Computed values

DFT-r2SCAN predicts that an excess nitrogen atom in a-TiSi (mean over cells, at the highest saddle of the easiest endless path) (remark: a learned potential made the glass) has a distance from N to the nearest host atom of 1.84 Å and a coordination number of N of 5.

DFT-r2SCAN gives an excess nitrogen atom in a-WSi₂ (mean over cells, at the highest saddle of the easiest endless path) (remark: a learned potential made the glass) a distance from N to the nearest host atom of 1.78 Å and a coordination number of N of 3.7.

DFT-r2SCAN gives an excess nitrogen atom in a-Ta₃₆Si₁₄N₅₀ (mean over cells, at the highest saddle of the easiest endless path) (remark: a learned potential made the glass) a distance from N to the nearest host atom of 1.86 Å and a coordination number of N of 4.

DFT-r2SCAN predicts that an excess nitrogen atom in a-Ru₅₀Ta₅₀ (mean over cells, at the highest saddle of the easiest endless path) (remark: a learned potential made the glass) has a distance from N to the nearest host atom of 2.00 Å and a coordination number of N of 4.7.